Calculated properties

Crystal & Symmetry & Theory & Electron effective mass m* [m_0] \\
\hline
ordered Sn$_{0.5}$Ge$_{0.5}$O$_{2}$ & Cmmm, #65 & PBEsol & 0.16 \\